Relaxed structures from a DFT study of Cr on Ga's site in GaAs (F-43m)

They can include metastable forms and reference structures, such as a clean host or a free molecule. Learned potentials proposed many of the starting structures, and made any amorphous part.

A periodic cell (As128CrGa127, charge +1, net moment 2 μB), relaxed in r2SCAN:
256
Lattice="-11.3358 11.3358 11.3358 11.3358 -11.3358 11.3358 11.3358 11.3358 -11.3358" pbc="T T T"
Ga 11.32 8.497 -8.497
Ga 8.497 11.32 -8.497
As 7.083 7.083 -7.083
As 12.754 7.087 -7.087
As 9.918 9.918 -7.078
As 7.087 12.755 -7.087
Ga 5.664 5.665 -5.665
Ga 11.329 5.669 -5.668
Ga 8.496 8.496 -5.661
Ga 5.668 11.329 -5.668
As 12.752 4.254 -4.253
As 4.253 12.752 -4.254
As 7.083 4.25 -4.249
As 4.249 7.084 -4.25
As 9.917 7.084 -4.248
As 7.084 9.918 -4.248
Ga 5.669 2.831 -2.831
Ga 11.334 2.835 -2.835
Ga 16.997 2.84 -2.839
Ga 2.831 5.67 -2.831
Ga 8.5 5.665 -2.831
Ga 14.167 5.671 -2.836
Ga 5.665 8.5 -2.831
Ga 11.335 8.501 -2.831
Ga 2.835 11.334 -2.835
Ga 8.501 11.335 -2.831
Ga 5.67 14.167 -2.836
Ga 2.839 16.997 -2.84
As 1.401 1.401 -1.401
As 7.088 1.417 -1.417
As 12.751 1.418 -1.418
As 18.413 1.418 -1.418
As 4.248 4.249 -1.418
As 9.919 4.251 -1.416
As 15.584 4.252 -1.418
As 1.416 7.088 -1.417
As 7.082 7.082 -1.416
As 12.752 7.085 -1.416
As 4.251 9.92 -1.417
As 9.917 9.918 -1.416
As 1.418 12.752 -1.418
As 7.084 12.753 -1.416
As 4.251 15.584 -1.418
As 1.417 18.414 -1.418
Cr 0 0 0
Ga 5.675 0 0
Ga 11.335 0 0
Ga 16.996 0 0
Ga 2.839 2.839 0.016
Ga 8.504 2.835 0.001
Ga 14.167 2.835 -0.001
Ga 0 5.676 0
Ga 5.667 5.668 0.007
Ga 11.335 5.668 0
Ga 2.834 8.505 0.001
Ga 8.5 8.501 0.002
Ga 0 11.336 0
Ga 5.668 11.336 0
Ga 2.834 14.167 -0.001
Ga 0 16.996 0
As 1.401 -1.401 1.401
As 7.088 -1.417 1.417
As 12.751 -1.418 1.418
As 18.414 -1.418 1.418
As -1.401 1.401 1.401
As 4.257 1.418 1.418
As 9.919 1.418 1.418
As 15.583 1.417 1.417
As 1.418 4.258 1.418
As 7.087 4.252 1.418
As 12.752 4.251 1.417
As -1.417 7.088 1.417
As 4.252 7.088 1.418
As 9.919 7.085 1.416
As 1.418 9.92 1.418
As 7.084 9.919 1.416
As -1.418 12.752 1.418
As 4.251 12.752 1.417
As 1.416 15.584 1.417
As -1.418 18.414 1.418
Ga 5.669 -2.831 2.831
Ga 11.334 -2.835 2.836
Ga 16.997 -2.84 2.84
Ga 2.839 0.016 2.839
Ga 8.504 0.001 2.835
Ga 14.167 -0.001 2.835
Ga 0.015 2.839 2.839
Ga 5.674 2.84 2.84
Ga 11.337 2.835 2.836
Ga 17.002 2.831 2.831
Ga -2.831 5.67 2.831
Ga 2.839 5.675 2.84
Ga 8.504 5.671 2.836
Ga 14.171 5.665 2.831
Ga 0 8.505 2.835
Ga 5.67 8.505 2.836
Ga 11.336 8.501 2.832
Ga -2.836 11.334 2.836
Ga 2.835 11.338 2.836
Ga 8.501 11.337 2.832
Ga -0.001 14.167 2.835
Ga 5.665 14.172 2.831
Ga -2.84 16.997 2.84
Ga 2.831 17.002 2.831
As 7.083 -4.25 4.25
As 4.248 -1.419 4.249
As -1.419 4.249 4.249
As 15.588 4.25 4.25
As -4.25 7.083 4.25
As 12.753 7.084 4.248
As 9.919 9.919 4.248
As 7.084 12.754 4.249
As 4.249 15.588 4.25
As 12.752 -4.254 4.254
As 9.919 -1.417 4.251
As 15.584 -1.418 4.252
As 1.418 1.418 4.258
As 7.087 1.418 4.252
As 12.752 1.417 4.251
As 4.253 4.253 4.253
As 9.919 4.254 4.254
As 1.418 7.088 4.252
As 7.086 7.086 4.253
As -1.417 9.92 4.251
As 4.253 9.919 4.254
As -4.254 12.752 4.254
As 1.416 12.752 4.251
As -1.418 15.584 4.252
Ga 5.664 -5.665 5.665
Ga 11.329 -5.668 5.669
Ga 2.831 -2.831 5.67
Ga 8.5 -2.831 5.665
Ga 14.167 -2.836 5.671
Ga 0 0 5.676
Ga 5.667 0.007 5.668
Ga 11.335 0 5.668
Ga -2.831 2.831 5.67
Ga 2.839 2.84 5.675
Ga 8.504 2.836 5.671
Ga 14.171 2.831 5.665
Ga -5.665 5.665 5.665
Ga 0.007 5.667 5.668
Ga 5.671 5.671 5.671
Ga 11.342 5.669 5.669
Ga -2.832 8.5 5.665
Ga 2.835 8.505 5.671
Ga 8.505 8.505 5.667
Ga -5.669 11.329 5.669
Ga 0 11.336 5.668
Ga 5.668 11.343 5.669
Ga -2.836 14.167 5.671
Ga 2.831 14.172 5.665
As 7.083 -7.083 7.083
As 12.754 -7.087 7.087
As 4.249 -4.25 7.084
As 9.917 -4.248 7.084
As 1.416 -1.417 7.088
As 7.082 -1.416 7.083
As 12.752 -1.416 7.085
As -1.417 1.417 7.088
As 4.252 1.418 7.088
As 9.919 1.416 7.085
As -4.25 4.25 7.084
As 12.753 4.248 7.084
As 1.418 4.252 7.088
As 7.086 4.253 7.086
As -7.083 7.083 7.083
As -1.417 7.082 7.082
As 4.252 7.086 7.086
As 9.917 7.087 7.087
As -4.249 9.918 7.084
As 1.416 9.919 7.085
As 7.087 9.917 7.087
As -7.088 12.755 7.087
As -1.417 12.753 7.085
As 4.248 12.754 7.084
Ga 11.32 -8.497 8.497
Ga 8.496 -5.661 8.496
Ga 5.665 -2.831 8.5
Ga 11.335 -2.831 8.502
Ga 2.834 0.001 8.505
Ga 8.5 0.002 8.501
Ga 0 2.835 8.505
Ga 5.67 2.836 8.505
Ga 11.336 2.831 8.502
Ga -2.832 5.665 8.5
Ga 2.835 5.671 8.505
Ga 8.505 5.666 8.505
Ga -5.662 8.496 8.496
Ga 0.001 8.501 8.501
Ga 5.666 8.505 8.505
Ga 11.351 8.497 8.497
Ga -8.497 11.32 8.497
Ga -2.832 11.335 8.502
Ga 2.831 11.337 8.502
Ga 8.496 11.352 8.497
As 9.918 -7.078 9.918
As 7.084 -4.248 9.918
As 4.251 -1.417 9.92
As 9.917 -1.416 9.918
As 1.418 1.418 9.92
As 7.084 1.416 9.919
As 9.919 4.248 9.919
As -1.417 4.251 9.92
As 4.253 4.254 9.92
As -4.249 7.084 9.918
As 1.416 7.085 9.919
As 7.087 7.087 9.918
As -7.078 9.918 9.918
As -1.417 9.918 9.918
As 4.247 9.919 9.919
As 9.935 9.935 9.935
Ga 8.497 -8.497 11.32
Ga 5.668 -5.668 11.329
Ga 2.835 -2.835 11.334
Ga 8.501 -2.831 11.335
Ga 0 0 11.336
Ga 5.668 0 11.336
Ga -2.836 2.835 11.334
Ga 2.835 2.835 11.338
Ga 8.501 2.831 11.337
Ga -5.669 5.668 11.329
Ga 0 5.668 11.336
Ga 5.668 5.669 11.343
Ga -8.497 8.497 11.32
Ga -2.832 8.501 11.335
Ga 2.831 8.501 11.337
Ga 8.497 8.497 11.352
As 7.087 -7.087 12.755
As 4.253 -4.254 12.753
As 1.418 -1.418 12.752
As 7.084 -1.416 12.753
As -1.418 1.418 12.752
As 4.251 1.417 12.752
As 7.084 4.248 12.754
As -4.254 4.254 12.753
As 1.416 4.251 12.752
As -7.088 7.087 12.755
As -1.417 7.085 12.753
As 4.248 7.084 12.754
Ga 5.67 -2.836 14.167
Ga 2.834 -0.001 14.167
Ga -0.001 2.835 14.167
Ga 5.665 2.831 14.172
Ga -2.836 5.671 14.167
Ga 2.831 5.665 14.172
As 4.251 -1.418 15.584
As 1.416 1.417 15.584
As 4.249 4.25 15.588
As -1.418 4.252 15.584
Ga 2.839 -2.84 16.997
Ga 0 0 16.996
Ga -2.84 2.84 16.997
Ga 2.831 2.831 17.002
As 1.417 -1.418 18.414
As -1.418 1.418 18.414

A periodic cell (As128CrGa127, net moment 3 μB), relaxed in r2SCAN:
256
Lattice="-11.3358 11.3358 11.3358 11.3358 -11.3358 11.3358 11.3358 11.3358 -11.3358" pbc="T T T"
Ga 11.357 8.52 -8.498
Ga 8.513 11.332 -8.513
As 7.084 7.089 -7.085
As 12.758 7.087 -7.079
As 9.922 9.921 -7.082
As 7.091 12.75 -7.092
Ga 5.668 5.668 -5.668
Ga 11.334 5.671 -5.666
Ga 8.502 8.504 -5.667
Ga 5.67 11.333 -5.671
As 7.082 4.25 -4.25
As 12.751 4.253 -4.251
As 4.253 12.754 -4.253
As 4.248 7.079 -4.248
As 9.917 7.086 -4.249
As 7.083 9.918 -4.249
As 9.918 12.751 -4.249
Ga 5.666 2.831 -2.832
Ga 11.335 2.834 -2.835
Ga 16.995 2.836 -2.837
Ga 2.83 5.657 -2.831
Ga 8.5 5.667 -2.833
Ga 14.168 5.668 -2.831
Ga 5.664 8.499 -2.833
Ga 11.335 8.503 -2.832
Ga 2.834 11.337 -2.834
Ga 8.498 11.337 -2.832
Ga 5.664 14.174 -2.834
Ga 2.826 17.023 -2.826
As 1.38 1.384 -1.38
As 7.086 1.416 -1.417
As 12.751 1.417 -1.417
As 4.244 4.238 -1.412
As 9.919 4.251 -1.417
As 15.582 4.25 -1.416
As 1.415 7.078 -1.416
As 7.08 7.081 -1.416
As 12.752 7.086 -1.415
As 4.248 9.918 -1.417
As 9.916 9.919 -1.416
As 1.417 12.756 -1.417
As 7.081 12.755 -1.417
As 4.246 15.596 -1.418
As 1.409 18.45 -1.409
Ga 5.671 0.001 0.005
Ga 11.335 -0.001 0
Ga 2.825 2.809 0.006
Ga 8.503 2.833 -0.001
Ga 14.168 2.833 0.001
Ga 19.846 2.809 -0.005
Ga -0.001 5.656 0
Ga 5.663 5.661 0.001
Ga 11.335 5.668 0
Ga 17.008 5.661 -0.001
Ga 2.831 8.498 -0.002
Ga 8.498 8.5 0
Ga -0.001 11.338 0
Ga 5.664 11.337 -0.001
Ga 2.831 14.177 -0.001
Ga -0.001 17.019 0
Cr -0.001 22.561 0
As 7.088 -1.417 1.419
As 12.752 -1.417 1.42
As 18.417 -1.415 1.413
As -1.381 1.383 1.381
As 4.261 1.415 1.43
As 9.919 1.417 1.418
As 15.584 1.416 1.418
As 1.418 4.242 1.419
As 18.427 4.237 1.412
As 7.088 4.25 1.416
As 12.752 4.251 1.418
As -1.417 7.078 1.416
As 4.247 7.08 1.415
As 9.919 7.086 1.416
As 1.411 9.916 1.412
As 7.081 9.919 1.415
As -1.418 12.756 1.418
As 4.246 12.756 1.414
As 1.414 15.595 1.415
As -1.41 18.45 1.41
As 1.482 -1.368 1.483
Ga 5.677 -2.835 2.841
Ga 11.335 -2.836 2.837
Ga 17.002 -2.832 2.833
Ga 8.504 0 2.837
Ga 14.168 0.001 2.837
Ga 0.005 2.809 2.826
Ga 5.676 2.836 2.838
Ga 11.336 2.834 2.835
Ga 17.005 2.831 2.832
Ga -2.831 5.657 2.831
Ga 2.832 5.662 2.833
Ga 8.503 5.668 2.831
Ga 14.171 5.667 2.834
Ga -0.003 8.498 2.832
Ga 5.663 8.5 2.829
Ga 11.336 8.503 2.833
Ga -2.835 11.337 2.835
Ga 2.822 11.338 2.823
Ga 8.498 11.336 2.831
Ga -0.002 14.177 2.832
Ga 5.664 14.172 2.83
Ga -2.827 17.023 2.827
Ga 2.834 17.007 2.835
Ga 2.897 -0.001 2.898
As -1.413 4.238 4.245
As -4.249 7.079 4.248
As 1.414 7.08 4.248
As 7.081 7.082 4.244
As 12.754 7.086 4.25
As -1.418 9.918 4.249
As 4.232 9.916 4.233
As 9.916 9.919 4.247
As 1.413 12.756 4.247
As 7.078 12.754 4.244
As -1.419 15.596 4.247
As 7.091 -4.254 4.255
As 12.752 -4.255 4.255
As 4.295 -1.425 4.295
As 9.921 -1.417 4.255
As 15.585 -1.418 4.253
As 1.429 1.415 4.262
As 7.091 1.418 4.257
As 12.752 1.42 4.255
As 4.252 4.249 4.252
As 9.919 4.253 4.251
As 15.588 4.25 4.251
As -4.254 12.754 4.253
As 4.25 15.588 4.251
Ga 5.639 11.339 5.64
Ga 5.668 -5.668 5.669
Ga 2.84 -2.835 5.678
Ga 8.507 -2.836 5.672
Ga 14.168 -2.837 5.671
Ga 0.004 0.001 5.672
Ga 5.695 0.003 5.696
Ga 11.336 0.001 5.672
Ga -2.832 2.831 5.667
Ga 2.837 2.836 5.676
Ga 8.506 2.837 5.671
Ga 14.169 2.839 5.671
Ga -5.669 5.668 5.669
Ga 0 5.661 5.664
Ga 5.667 5.668 5.667
Ga 11.336 5.671 5.667
Ga -2.834 8.499 5.665
Ga 2.828 8.5 5.664
Ga 8.494 8.501 5.658
Ga -5.672 11.333 5.671
Ga -0.002 11.337 5.665
Ga 11.331 11.337 5.665
Ga -2.835 14.174 5.665
Ga 2.829 14.172 5.665
As 7.04 9.911 7.041
As 4.254 -4.254 7.092
As 9.921 -4.255 7.088
As 1.419 -1.417 7.089
As 7.103 -1.42 7.104
As 12.753 -1.418 7.087
As 4.256 1.418 7.092
As 9.922 1.42 7.089
As -4.251 4.25 7.083
As 1.415 4.25 7.089
As 7.085 4.252 7.085
As 12.753 4.26 7.089
As -7.086 7.089 7.085
As -1.417 7.081 7.081
As 4.243 7.082 7.081
As 9.913 7.086 7.079
As -4.25 9.918 7.084
As 1.414 9.919 7.082
As 12.748 9.921 7.082
As -7.092 12.75 7.092
As -1.418 12.755 7.081
As 4.243 12.754 7.079
As 9.906 12.751 7.074
As 7.083 15.585 7.084
Ga 8.438 11.334 8.438
Ga 8.502 -5.674 8.503
Ga 5.672 -2.836 8.507
Ga 11.337 -2.838 8.504
Ga 2.837 0 8.505
Ga 8.512 0.002 8.513
Ga -0.002 2.833 8.504
Ga 5.67 2.837 8.507
Ga 11.337 2.841 8.504
Ga -2.834 5.667 8.501
Ga 2.831 5.668 8.503
Ga 8.5 5.671 8.501
Ga -5.668 8.504 8.503
Ga -0.001 8.5 8.499
Ga 5.657 8.501 8.495
Ga 11.313 8.52 8.499
Ga -8.514 11.332 8.514
Ga -2.833 11.337 8.499
Ga 2.831 11.336 8.499
As 9.917 -7.094 9.918
As 7.087 -4.255 9.922
As 4.254 -1.417 9.922
As 9.924 -1.42 9.924
As 1.417 1.417 9.92
As 7.089 1.42 9.923
As -1.418 4.251 9.92
As 4.25 4.253 9.92
As 9.92 4.259 9.921
As -4.25 7.086 9.918
As 1.415 7.086 9.919
As 7.079 7.086 9.913
As -7.083 9.921 9.923
As -1.417 9.919 9.916
As 4.246 9.919 9.917
As 9.853 9.968 9.854
As 7.074 12.751 9.906
Ga 2.837 -2.836 11.336
Ga 8.504 -2.838 11.338
Ga -0.001 -0.001 11.336
Ga 5.671 0.001 11.337
Ga -2.836 2.834 11.335
Ga 2.834 2.834 11.337
Ga 8.503 2.841 11.337
Ga -5.667 5.671 11.335
Ga -0.001 5.668 11.336
Ga 5.666 5.671 11.337
Ga -2.833 8.503 11.335
Ga 2.832 8.503 11.337
Ga 8.498 8.52 11.314
Ga 5.664 11.337 11.332
Ga -8.499 8.52 11.358
As 4.255 -4.255 12.752
As 1.419 -1.417 12.752
As 7.086 -1.418 12.753
As -1.418 1.417 12.752
As 4.254 1.42 12.753
As -4.252 4.253 12.752
As 1.417 4.251 12.752
As 7.089 4.26 12.754
As -7.08 7.087 12.759
As -1.416 7.086 12.753
As 4.249 7.086 12.754
Ga 5.67 -2.837 14.169
Ga 2.836 0.001 14.169
Ga 0 2.833 14.168
Ga 5.67 2.839 14.17
Ga -2.832 5.668 14.169
Ga 2.833 5.667 14.172
As 4.252 -1.418 15.585
As 1.417 1.416 15.585
As -1.417 4.25 15.583
As 4.25 4.25 15.589
Ga 2.833 -2.832 17.003
Ga -2.838 2.836 16.996
Ga 2.831 2.831 17.005
Ga -0.002 5.661 17.008
As 1.411 4.238 18.427
Ga -0.006 2.809 19.847

A periodic cell (As128CrGa127, charge -1, net moment 4 μB), relaxed in r2SCAN:
256
Lattice="-11.3358 11.3358 11.3358 11.3358 -11.3358 11.3358 11.3358 11.3358 -11.3358" pbc="T T T"
As 9.921 12.747 -9.912
Ga 11.341 8.499 -8.493
Ga 8.543 11.316 -8.459
As 7.084 7.091 -7.079
As 12.759 7.08 -7.079
As 7.09 12.747 -7.081
As 9.958 9.913 -7.044
Ga 5.672 5.673 -5.667
Ga 11.34 5.663 -5.662
Ga 8.509 8.498 -5.661
Ga 14.176 8.492 -5.657
Ga 8.497 14.162 -5.667
As 7.083 4.251 -4.249
As 4.251 7.087 -4.249
As 9.923 7.08 -4.243
As 15.588 7.069 -4.242
As 7.086 9.919 -4.249
As 4.247 12.752 -4.249
As 7.082 15.584 -4.249
Ga 5.668 2.833 -2.835
Ga 14.183 5.636 -2.819
Ga 2.837 5.67 -2.835
Ga 8.502 5.665 -2.83
Ga 5.669 8.504 -2.834
Ga 11.345 8.492 -2.826
Ga 8.506 11.333 -2.833
Ga 5.665 14.167 -2.833
Ga 2.831 17.006 -2.83
As 4.251 4.25 -1.417
As 9.916 4.248 -1.415
As 15.593 4.204 -1.409
As 1.417 7.084 -1.416
As 7.084 7.085 -1.415
As 12.76 7.069 -1.414
As 4.248 9.92 -1.417
As 9.924 9.916 -1.415
As 7.085 12.75 -1.417
As 4.249 15.585 -1.415
As 1.417 18.423 -1.415
Ga 5.667 0 0
Ga 11.337 0 0
Cr 17.003 -0.001 -0.001
Ga 22.668 0 0
Ga 2.833 2.831 -0.001
Ga 8.501 2.831 0.002
Ga 14.176 2.79 0.035
Ga 19.831 2.791 -0.035
Ga 17.003 5.633 0
Ga 5.667 5.668 0
Ga 11.335 5.661 0.006
Ga 2.832 8.502 -0.001
Ga 8.502 8.502 0.002
Ga 14.173 8.489 0.003
Ga 5.667 11.335 0
Ga 2.831 14.169 0.002
Ga -0.001 17.01 0.006
As 1.418 -1.417 1.42
As 7.084 -1.415 1.419
As 12.748 -1.412 1.424
As 4.25 1.415 1.419
As 9.916 1.416 1.42
As 1.417 4.248 1.416
As 7.083 4.25 1.418
As 12.747 4.243 1.418
As 18.412 4.204 1.41
As 4.249 7.085 1.416
As 9.917 7.084 1.417
As 15.588 7.067 1.415
As 1.409 9.916 1.416
As 7.085 9.92 1.418
As 4.248 12.75 1.418
As 1.417 15.587 1.417
As 7.084 15.585 1.416
As -1.413 18.427 1.418
As 18.462 -1.361 1.461
As 15.543 1.36 1.461
Ga 5.668 -2.833 2.836
Ga 11.334 -2.828 2.83
Ga 17.037 -2.791 2.828
Ga 2.833 -0.003 2.839
Ga 8.5 0.002 2.839
Ga -0.001 2.827 2.83
Ga 5.666 2.833 2.836
Ga 11.328 2.836 2.842
Ga 16.968 2.79 2.827
Ga 2.831 5.665 2.831
Ga 8.497 5.67 2.836
Ga 14.166 5.655 2.837
Ga -0.011 8.492 2.827
Ga 5.665 8.504 2.834
Ga 11.337 8.499 2.833
Ga 2.828 11.333 2.834
Ga 8.506 11.338 2.834
Ga -0.003 14.172 2.833
Ga 5.669 14.167 2.835
Ga -2.833 17.016 2.837
Ga 2.836 17.001 2.836
Ga 14.126 0.018 2.877
As 12.754 -4.243 4.25
As -1.42 4.242 4.25
As 1.41 7.08 4.244
As 7.082 7.087 4.25
As -1.438 9.913 4.232
As 4.247 9.919 4.25
As 9.923 9.918 4.247
As 1.41 12.753 4.247
As 7.086 12.752 4.25
As 4.251 15.584 4.25
As 7.083 -4.252 4.25
As 4.252 -1.42 4.258
As 9.913 -1.418 4.257
As 15.579 -1.412 4.255
As 1.42 1.417 4.257
As 7.082 1.419 4.258
As 12.712 1.422 4.291
As 15.585 4.244 4.257
As 4.25 4.251 4.25
As 9.91 4.255 4.257
As 12.752 7.081 4.251
As -1.418 15.59 4.251
Ga -0.027 11.333 5.643
Ga 11.34 -5.664 5.663
Ga 8.499 -2.837 5.67
Ga 14.173 -2.828 5.669
Ga 0.024 -0.003 5.694
Ga 5.667 0 5.675
Ga 11.309 0.002 5.694
Ga 17.003 0 5.666
Ga 2.834 2.836 5.671
Ga 8.493 2.843 5.678
Ga 14.161 2.836 5.675
Ga -0.006 5.663 5.663
Ga 5.661 5.673 5.668
Ga 11.33 5.672 5.673
Ga 16.997 5.662 5.669
Ga -2.843 8.492 5.658
Ga 2.825 8.498 5.662
Ga 8.496 8.508 5.668
Ga 14.17 8.499 5.666
Ga 5.667 11.335 5.671
Ga -2.837 14.172 5.666
Ga 2.837 14.162 5.668
As 1.375 9.912 7.045
As 12.759 -7.08 7.08
As 9.917 -4.255 7.086
As 1.435 -1.422 7.105
As 7.081 -1.422 7.091
As 12.746 -1.418 7.09
As -1.413 1.417 7.09
As 4.253 1.421 7.091
As 9.898 1.422 7.105
As 1.416 4.254 7.086
As 7.081 4.266 7.094
As 12.746 4.255 7.093
As -7.086 7.084 7.086
As -1.426 7.08 7.08
As 4.249 7.091 7.08
As 9.916 7.093 7.087
As -4.254 9.916 7.079
As 7.09 9.924 7.082
As 4.244 12.747 7.082
As -1.423 12.753 7.08
As 1.418 15.578 7.087
As 7.084 15.58 7.08
Ga 8.503 -5.681 8.5
Ga 5.669 -2.847 8.507
Ga 11.333 -2.836 8.504
Ga 2.845 0 8.515
Ga 8.488 0 8.514
Ga 14.164 0.002 8.503
Ga 0.001 2.836 8.504
Ga 5.665 2.846 8.507
Ga 11.325 2.843 8.51
Ga -2.839 5.665 8.501
Ga 2.83 5.68 8.5
Ga 8.486 5.699 8.517
Ga -5.67 8.502 8.501
Ga -0.008 8.498 8.494
Ga 5.632 8.544 8.509
Ga 11.335 8.508 8.507
Ga -2.836 11.333 8.497
Ga 2.79 11.316 8.46
Ga 8.544 11.355 8.459
Ga 5.702 14.127 8.509
Ga -0.001 14.162 8.507
As 9.924 -7.091 9.919
As 7.081 -4.269 9.922
As 4.256 -1.425 9.925
As 9.912 -1.422 9.922
As 1.422 1.421 9.922
As 7.078 1.424 9.925
As 12.745 1.419 9.921
As -1.419 4.251 9.92
As 4.252 4.268 9.922
As 9.909 4.266 9.922
As -4.253 7.085 9.919
As 1.41 7.091 9.919
As 7.076 7.13 9.927
As -7.086 9.92 9.918
As -1.42 9.919 9.916
As 9.921 9.924 9.913
As 4.205 9.973 9.876
As 1.413 12.747 9.913
As 7.128 12.698 9.876
As -9.918 12.752 9.917
As -4.252 12.75 9.918
Ga 11.335 -5.674 11.331
Ga 8.496 -2.847 11.334
Ga 0.005 0 11.336
Ga 5.667 0 11.336
Ga 11.328 0 11.336
Ga -2.834 2.833 11.335
Ga 2.838 2.846 11.334
Ga 8.496 2.846 11.338
Ga -5.669 5.668 11.336
Ga -0.002 5.673 11.331
Ga 5.667 5.702 11.336
Ga -8.503 8.504 11.338
Ga -2.835 8.504 11.334
Ga 2.839 8.544 11.301
Ga 8.493 8.545 11.371
As 7.078 -1.424 12.747
As 4.256 1.424 12.747
As 4.257 7.13 12.746
As 9.909 -4.267 12.751
As 1.422 -1.422 12.751
As -1.412 1.419 12.752
As 9.912 1.421 12.75
As 1.424 4.266 12.751
As 7.081 4.268 12.751
As -7.085 7.085 12.754
As -1.42 7.087 12.752
Ga 8.486 -5.699 14.156
Ga 5.664 -2.847 14.165
Ga 2.845 0 14.158
Ga 8.488 0 14.158
Ga 0.009 2.843 14.163
Ga 5.669 2.846 14.165
Ga -2.834 5.67 14.166
Ga 2.847 5.698 14.156
As 7.081 -4.267 15.579
As 4.252 -1.422 15.581
As 1.435 1.422 15.568
As 7.081 1.421 15.581
As -1.413 4.255 15.58
As 4.252 4.266 15.579
Ga 0.024 0.002 16.979
Ga 5.667 0 16.998
Ga -2.827 2.837 16.997
Ga 2.84 2.843 16.994
Ga -5.664 5.662 17.004
As 1.42 -1.418 18.416
As -1.378 1.423 18.381
As 4.251 1.419 18.415
Ga 2.833 0.002 19.833
Ga 0.006 2.837 19.83
